crystal & case & theory & shortest adsorbate–surface H–Hf distance [Å] & shortest H···N hydrogen-bond distance (surface O-H donor) [Å] & largest change in Si–N bond distance upon adsorption [Å] & largest change in C–N bond distance upon adsorption [Å] \\
\hline
SiMe3(NMe2) adsorbed on hydroxylated monoclinic HfO2(-111), with 2.3 terminal OH, 2.3 bridging OH and 2.3 H2O per nm² & undissociated, 0.76 molecules/nm² & r2SCAN+rVV10 & 2.61 & 1.73 & 0.030 & 0.018 \\